Simulation summary

## trigonal Hf3C2N [P-3m1, trigonal], (10-10) surface plane, 5.6 Å film
r²SCAN results
work function: 4.3 eV

## orthorhombic Ni5Ge [Cmmm, orthorhombic], (010) surface plane, 15.5 Å film
r²SCAN results
remark: doubtful
work function: 4.9 eV

## monoclinic Cu3AuPd [C2/c, monoclinic], (001) surface plane, 4.3 Å film
WC results
work function: 5.1 eV

## GdCu2In [Fm-3m], (110) surface, 9.3 Å film
GGA-PBEsol results
work function: 3.5 eV

## Pt2Au [I4/mmm], (110) surface, 9.9 Å film
r²SCAN results
work function: 5.6 eV

## Ag2HfCl6, Pb substituting for Ag in a sheet, 1 in 8
r²SCAN results
work function: 3.9 eV

## tetragonal In3ZnBa [I4mm, tetragonal], (100) surface plane, 9.4 Å film
GGA-PBEsol results
work function: 3.6 eV

## tetragonal palladium silicide [P4/nmm, tetragonal], (100) surface plane, 9.3 Å film
TM results
work function: 4.7 eV
lab value: Pd2Si (P-62m): work function = 5.1 eV

## PtSrAs, (11-20)-oriented slab, about 11 Å thick (on the ordered crystal's own axes), with Ca for the outermost Sr
r²SCAN results
work function: 4.1 eV

## TiNb4Mo5 [P4/mmm], (101) surface, 12.5 Å film
HISS results
work function: 3.7 eV

## rhombohedral Ga2Ag2Mg2Ba [R-3m, rhombohedral], (10-11) surface plane, 3.9 Å film
GGA-PBEsol results
work function: 3.6 eV

## Fe5Pt2PdNi2 [P4/mmm], (110) surface, 7.4 Å film
r²SCAN results
work function: 4.8 eV

## BiPd2Ca2, (100)-oriented slab, about 8 Å thick (on the ordered crystal's own axes), with Mg for the outermost Ca
HSE results
remark: doubtful
work function: 3.6 eV

## rhombohedral Sc2SeS [R3m, rhombohedral], (11-20) surface plane, 10.9 Å film
GGA-PBEsol results
work function: 3.2 eV

## tetragonal In4Pd5Zr [P4/mmm, tetragonal], (110) surface plane, 9.4 Å film
optB88-vdW results
work function: 4.2 eV

## trigonal NbZr2CN2 [P-3m1, trigonal], (11-20) surface plane, 9.6 Å film
SOGGA results
work function: 3.0 eV